At the HSE06 level, Ga_As near the Al₂O₃/cation-terminated In₀.₅Ga₀.₅As(001) interface (In₀.₅Ga₀.₅As side of interface 1 (upper cation-terminated (001) face, against Al₂O₃), 2.6 Å deep, coordinated by 2 Ga + 2 In) (remark: one site in one model; one charge is only metastable; includes a wider rearrangement of the stack; not converged with the cell's size; this method missed its lab check) shows an energy of the 0/-1 transition level relative to the valence-band edge of In₀.₅Ga₀.₅As of 1.23 eV, an E_CBM(In₀.₅Ga₀.₅As) − ε(0/-1) of -0.71 eV, a (0/-1) charge transition level above the VBM of amorphous Al₂O₃ of 3.61 eV, a trap depth below the conduction band of amorphous Al₂O₃, 0/-1 transition of 1.83 eV, an energy of the 0/-2 transition level relative to the valence-band edge of In₀.₅Ga₀.₅As of 1.09 eV and an E_CBM(In₀.₅Ga₀.₅As) − ε(0/-2) of -0.57 eV.